crystal; case; method; remark; result
(101) surface of α-cristobalite SiO2 with 4.9 Q³ silanols/nm²; band of the Si-O stretch of OH bonded to Hf and Si (one mode per cell) at the reacting site after the step O-Hf(OMe)3* + H2S → O-Hf(OMe)2(SH)* + MeOH (earlier: Hf(OMe)4 monomer binds at O-H and loses OMe as MeOH), cell covering 1.6 square nanometres; r2SCAN+rVV10; the product may have lower forms; "average interatomic distance in the bonds that stretch 1.672 Å; k∥ (Cartesian, interatomic, along the bond) 19.4 eV/Å²"
uncovered (0001) face of ruthenium; "band of the antisymmetric Ru-C stretch of CH2 bonded to three Ru (the lower in wavenumber of 2 such; one mode per cell) at the reacting site after the step Me* → CH2* + H* (earlier: Me is adsorbed alone), cell covering 1.0 square nanometres"; DFT (PBEsol); the product may have lower forms; average interatomic distance in the bonds that stretch 2.111 Å
amorphous InGaZnO4 with 6.9 OH/nm²; "band of the Ga-O stretch of O bonded to Ga, In and Zn (mixed with the Zn-O stretch of O bonded to two Ga and two Zn; one mode per cell) at the reacting site before the step O-H* + O-ZnEt* → (O)2Zn* + C2H6 (earlier: ZnEt2 binds at O-H and loses Et as C2H6), cell covering 1.2 square nanometres"; r2SCAN+rVV10; one small patch, and a learned potential made the glass; "average interatomic distance in the bonds that stretch 1.901 Å; k∥ (Cartesian, interatomic, along the bond) 9.9 eV/Å²"
β-Si3N4(10-10) with NH2 and NH coverages of 4.5 and 4.5 nm⁻²; "band of the symmetric C-H stretch of CH3 bonded to N (the higher in wavenumber of 2 such; 3 modes per cell) at the reacting site after the step N-H* + Hf(NMe2)4 → N-Hf(NMe2)3* + HNMe2, cell covering 1.3 square nanometres"; r2SCAN+rVV10; the product may have lower forms; "average interatomic distance in the bonds that stretch 1.103 Å; k∥ (Cartesian, interatomic, along the bond) 26.8 eV/Å²"
hydroxylated m-HfO2(001) with 7.6 bridging OH/nm²; "band of the O-H stretch of OH bonded to two Hf (the lower in wavenumber of 2 such; one mode per cell) at the reacting site after the step O-H* + O-MoO2Cl* → (O)2MoO2* + HCl (earlier: MoO2Cl2 binds at O-H and loses Cl as HCl), cell covering 1.1 square nanometres"; r2SCAN+rVV10; the product may have lower forms; "average interatomic distance in the bonds that stretch 0.961 Å; k∥ (Cartesian, interatomic, along the bond) 49.3 eV/Å²"
clean silicon (111)-2×2 with adatoms; "band of the Si-H stretch of SiH bonded to three Si (mixed with the antisymmetric Ge-H stretch of GeH3 bonded to Si; one mode per cell) at the reacting site after the step GeH4(g) → GeH3* + H* (at an adatom and the nearest rest atom (bare Si and bare Si)), cell covering 1.5 square nanometres"; rev-vdW-DF2; the product may have lower forms; average interatomic distance in the bonds that stretch 1.508 Å
bare InP(110); "band of the antisymmetric Si-C stretch of CH3 bonded to Si (mixed with the rock of CH3 bonded to Si; one mode per cell) at the reacting site after the step SiMe3(NMe2) → SiMe3* + NMe2*, 1.5 nm² cell"; r2SCAN+rVV10; the product may have lower forms; "average interatomic distance in the bonds that stretch 1.871 Å; k∥ (Cartesian, interatomic, along the bond) 14.0 eV/Å²; participation of the named motion in the band 57 %"
hydroxylated α-Al2O3(0001) with a bridging OH density of 15.3 nm⁻²; "band of the C-C stretch of CH2 bonded to C and Si (mixed with the C-C stretch of CH3 bonded to C; rock of CH3 bonded to C; the lower in wavenumber of 2 such; one mode per cell) at the reacting site after the step O-H* + Si(nPr)Cl3 → O-Si(nPr)Cl2* + HCl, cell covering 1.4 square nanometres"; r2SCAN+rVV10; the product may have lower forms; "average interatomic distance in the bonds that stretch 1.533 Å; k∥ (Cartesian, interatomic, along the bond) 16.8 eV/Å²; participation of the named motion in the band 30 %"
uncovered (111) face of iridium; band of the symmetric Ga-C stretch of CH3 bonded to Ga (one mode per cell) at the reacting site after the step GaMe3 → GaMe2* + Me*, cell covering 1.0 square nanometres; r2SCAN+rVV10; the product may have lower forms; "average interatomic distance in the bonds that stretch 1.992 Å; k∥ (Cartesian, interatomic, along the bond) 8.7 eV/Å²"
H-passivated Si0.5Ge0.5(100)-2×1 surface with one H atom per dimer atom; band of the Ge-H stretch of GeH bonded to Ge and two Si (one mode per cell) at the reacting site after the step Si-H* + Hf(NEtMe)4 → Si-Hf(NEtMe)3* + HNEtMe, cell covering 1.2 square nanometres; r2SCAN+rVV10; "one random arrangement of the alloy; the product may have lower forms"; "average interatomic distance in the bonds that stretch 1.544 Å; k∥ (Cartesian, interatomic, along the bond) 14.7 eV/Å²"
Ge(100)-p(2×2) (clean, buckled dimers); band of the symmetric N-C stretch of CH3 bonded to N (one mode per cell) at the reacting site after the step SiMe3(NMe2) → SiMe3* + NMe2*, cell covering 1.3 square nanometres; rev-vdW-DF2; the product may have lower forms; average interatomic distance in the bonds that stretch 1.454 Å
ZnS(110) (B3 structure) with a partially dissociated H2S layer (1:1 with surface Zn, one-third present as SH + H); band of the free S-H stretch of hydrogen-bonded SH2 bonded to Zn (one mode per cell) at the reacting site after the step S-H* + HfCl4 → S-HfCl3* + HCl, cell covering 1.2 square nanometres; DFT (PBEsol); the product may have lower forms; average interatomic distance in the bonds that stretch 1.371 Å